Calculated properties

Q: What does rev-vdW-DF2 give for the reaction Ru(chd)(CO)3* + O* → Ru(chd)(CO)2* + CO2* on Ru(10-15) precovered with 5.9 O per nm² (1.69 nm² cell, chd: 1,3-cyclohexadiene) (remark: the barrier may be far too high, as the path may not begin at the reactant's lowest pose; the layer rearranges into a higher form than its reference, and a lower one may exist; the search may have missed a lower arrangement of the layer)?
A: The Ru-O bond length in the transition state (breaking bond) is 2.93 angstrom, the TS C···O distance (bond formation) is 1.90 angstrom, the ν‡ (magnitude of the imaginary frequency, fixed slab) is 316 cm^-1, the net atomic Bader charges summed over the adsorbate in the transition state is -1.16 e and the zero-point energy correction to the forward activation energy is -0.03 eV.